DFT results

Compound  Space group  System  Theory  Remark  Result
atomic N adsorbed on Si(111), with one OH on each top Si atom  -  coverage 0.87 per nm²  r²SCAN+rVV10  a self-trapped state could be lower; the gap nearly closes, so it's sensitive to the cell and method; an idealized termination; a bond of the surface opens; some Bader basins are ill defined  sum of the net atomic Bader charges over the adsorbate -2.37 e
w-AlN  -  yttrium incorporated on the aluminum sublattice complexed with magnesium incorporated on the aluminum sublattice (Y_Al–Mg_Al), in its lowest form at each charge  HSEsol  not checked against measurements  relaxation volume (charge state +1, electron reservoir at the VBM) 16.2 Å3; charge-state +1 relaxation volume, Fermi level pinned to the conduction band edge 23.0 Å3; strain derivative of the defect formation energy, dE_f/dε, for biaxial tension in the (001) plane, q = +1, EF at the VBM -321 meV/%; strain derivative of the defect formation energy for uniaxial stress along [100] (tensile strain positive), charge state +1, EF at the VBM, minimum over defect orientations -130 meV/%; strain coefficient of the formation energy (tension positive) for uniaxial loading along [100] with free lateral relaxation, most positive over orientations, charge +1, Fermi level at EV -90 meV/%
TiSi2  Cmcm  Pd on Si's site, the lowest of the inequivalent sites  r2SCAN  not checked against measurements  dissolution energy of Pd with elemental bulk Pd and Si as reference states -0.66 eV
bare GaN(10-10)  -  ordered monolayer of the thiol C7H8S (R-SH → RS* + H*, R = benzyl, H* on a surface anion), 3.04 molecules per nm², 1 per cell  rev-vdW-DF2  this kind of calculation missed its lab check; such changes were mostly too negative  coating-induced work function change Δφ from the vacuum level shift under flat-band conditions -1.13 eV